First-principles data

formula & case & functional & remark & result \\
\hline
decomposition of surface-bound BH2Cl to surface-bound BHCl and hydrogen adatom on Ir(111) & - & optB88-vdW//rev-vdW-DF2 & the same calculation in rev-vdW-DF2 missed its lab check; only an estimate, as no saddle converged & energy barrier for the surface reaction from the adsorbed initial state 0.20 eV; transition-state energy relative to the gas-phase reactant -1.71 eV \\
reaction CN* → C* + N* on Ni-terminated δ-Ni2Si(100) (axes b < a < c) & - & rev-vdW-DF2 & this method missed its lab check; the surface itself rearranges; a much lower path may exist & energy barrier for the surface reaction from the adsorbed initial state 2.83 eV \\
SiN(CH3)2_ad → N(CH3)2_ad + Si_ad on Si-terminated Mo5Si3 (110) & - & rev-vdW-DF2 & this method missed its lab check & energy barrier for the surface reaction from the adsorbed initial state 1.08 eV \\
the reaction Ru(acac)* → Ru(CH3C(O)CHC(CH2)O)* + H* on Ru(10-11) & acac: acetylacetonate & rev-vdW-DF2 & this method missed its lab check; close to its periodic image, so may depend on the cell's size; the barrier may be too low, as DFT didn't follow the whole path & energy barrier for the surface reaction from the adsorbed initial state 0.33 eV \\
dissociation of adsorbed CNH into adsorbed CN and H on the Al/Co-terminated CoAl(110) surface & - & optB88-vdW//rev-vdW-DF2 & the same calculation in rev-vdW-DF2 missed its lab check & energy barrier for the surface reaction from the adsorbed initial state 0.63 eV \\
the reaction cyclo[CH(SiI2)CHCHCHCH]* → (Cp)* + SiI2* on Si-terminated TiSi(210) (axes b < c < a) & - & rev-vdW-DF2 & this method missed its lab check; close to its periodic image, so may depend on the cell's size; the saddle is mainly another motion than the bond's breaking; further bonds break past the saddle & energy barrier for the surface reaction from the adsorbed initial state 0.19 eV \\
reaction Ru(acac)3* → Ru(acac)2* + acac* on Al-terminated RuAl(100) precovered with 1.2 acac per nm² & 1.61 nm² cell, acac: acetylacetonate & r²SCAN+rVV10//rev-vdW-DF2 & the same calculation in rev-vdW-DF2 missed its lab check on clean surfaces' barriers; the path may rise further; only an estimate, as no saddle converged & energy barrier for the surface reaction from the adsorbed initial state 0.03 eV \\
the reaction WH2(Cp)* → WH2* + (Cp)* on W(110) & - & optB88-vdW//rev-vdW-DF2 & the same calculation in rev-vdW-DF2 missed its lab check; DFT didn't follow the whole path & energy barrier for the surface reaction from the adsorbed initial state 1.57 eV \\
reaction Hf(HN(CH3)2)N* → HfN* + HN(CH3)2* on Hf/N-terminated HfN(100) & - & rev-vdW-DF2 & this method missed its lab check; the program warned about an electronic state & energy barrier for the surface reaction from the adsorbed initial state 0.73 eV \\
decomposition of surface-bound NH3 to surface-bound NH2 and H on Mo(110) with 7.1 coadsorbed NH per nm² & A = 1.12 nm² & rev-vdW-DF2 & this method missed its lab check on clean surfaces' barriers; the layer rearranges into a lower form than its reference; the layer has a lower arrangement that the search missed; counts from the reactant's rearranged layer; the search may have missed a lower arrangement of the layer & energy barrier for the surface reaction from the adsorbed initial state 0.63 eV \\
CH3NH(ads) → CH3N(ads) + H(ads) on Si-terminated Mo3Si(110) & - & optB88-vdW//rev-vdW-DF2 & the same calculation in rev-vdW-DF2 missed its lab check & energy barrier for the surface reaction from the adsorbed initial state 1.41 eV \\
reaction Rh(MeCp)(chd)* → Rh(chd)* + (MeCp)* on Rh(111) & chd: 1,3-cyclohexadiene & r²SCAN+rVV10//rev-vdW-DF2 & the same calculation in rev-vdW-DF2 missed its lab check; the path may rise further; only an estimate, as no saddle converged; the slab's lower magnetic state isn't used & energy barrier for the surface reaction from the adsorbed initial state 0.36 eV; transition-state energy relative to the gas-phase reactant -1.37 eV \\
cyclo[CH(SiI3)CHCHCHCH](ads) → C5H5(ads) + SiI3(ads) over Si-terminated NiSi2 (111) & - & optB88-vdW//rev-vdW-DF2 & the same calculation in rev-vdW-DF2 missed its lab check; a lower path, on which other bonds change too, may exist & energy barrier for the surface reaction from the adsorbed initial state 1.37 eV; transition-state energy relative to the gas-phase reactant -0.43 eV \\
dissociation of adsorbed AlClI2 into adsorbed AlI2 and Cl on the Al/Ir-terminated IrAl(110) surface & - & optB88-vdW//rev-vdW-DF2 & the same calculation in rev-vdW-DF2 missed its lab check; further bonds break past the saddle; the top lies below the separated reactants or products & energy barrier for the surface reaction from the adsorbed initial state 0.78 eV; transition-state energy relative to the gas-phase reactant -2.35 eV \\
splitting of chemisorbed SiBrI2 into adsorbed SiI2 and a bromine adatom on Si-terminated MoSi2(112) with the tetragonal structure & - & rev-vdW-DF2 & this method missed its lab check; the surface itself rearranges & energy barrier for the surface reaction from the adsorbed initial state 0.46 eV \\
dissociation of adsorbed Al(C2H5)3I into adsorbed Al(C2H5)3 and I on the Al/Sc-terminated Al3Sc(111) surface & - & optB88-vdW//rev-vdW-DF2 & the same calculation in rev-vdW-DF2 missed its lab check & energy barrier for the surface reaction from the adsorbed initial state 0.09 eV \\
dissociation of SiH2OC(CH3)(CHC(CH3)(O))* into SiHOC(CH3)(CHC(CH3)(O))* and H* on Ru/Si-terminated RuSi(110) (CsCl structure) & - & RPBE//rev-vdW-DF2 & - & energy barrier for the surface reaction from the adsorbed initial state 0.50 eV \\
scission of surface-bound CH3CCHCCH2 into surface-bound CH3CCH and CH2C on the Al/Rh termination of RhAl(110) & - & rev-vdW-DF2 & this method missed its lab check; the barrier may be too low, as DFT didn't follow the whole path & energy barrier for the surface reaction from the adsorbed initial state 1.24 eV \\
elementary step SiBr3I* + * → SiBr2I* + Br* on C54-TiSi2(111) with Si termination & - & optB88-vdW//rev-vdW-DF2 & the same calculation in rev-vdW-DF2 missed its lab check & energy barrier for the surface reaction from the adsorbed initial state 0.33 eV; transition-state energy relative to the gas-phase reactant -0.30 eV \\
the reaction CH3O* → HCHO* + H* on Mo/N-terminated β-Mo2N(001) & - & rev-vdW-DF2 & this method missed its lab check & energy barrier for the surface reaction from the adsorbed initial state 0.73 eV \\
reaction CH3CH2CH2C* → CH3CH2CHC* + H* on Si-terminated ZrSi2(021) (axes c < a < b) & - & RPBE//rev-vdW-DF2 & - & energy barrier for the surface reaction from the adsorbed initial state 1.01 eV \\
the reaction Ta((CH3)3CN)(N(CH3)2)* → Ta((CH3)3CN)* + N(CH3)2* on Si-terminated TaSi2(10-12) & - & optB88-vdW//rev-vdW-DF2 & the same calculation in rev-vdW-DF2 missed its lab check; the barrier may be too low, as DFT didn't follow the whole path & energy barrier for the surface reaction from the adsorbed initial state 1.22 eV \\
TaNBr3* decomposition to TaBr3* + N* on the N termination of ε-TaN(10-11) & - & optB88-vdW//rev-vdW-DF2 & the same calculation in rev-vdW-DF2 missed its lab check; the saddle has no imaginary mode on a rigid slab; the barrier may be too low, as DFT didn't follow the whole path & energy barrier for the surface reaction from the adsorbed initial state 1.71 eV \\
decomposition of adsorbed TiBr to Ti and Br adatoms over aluminum-terminated gamma-TiAl(110) & - & RPBE//rev-vdW-DF2 & the top lies below the separated reactants or products & energy barrier for the surface reaction from the adsorbed initial state 0.87 eV \\